enargite Cu3AsS4 was studied in DFT (PBEsol), where its bulk modulus B_0 equals 86 GPa.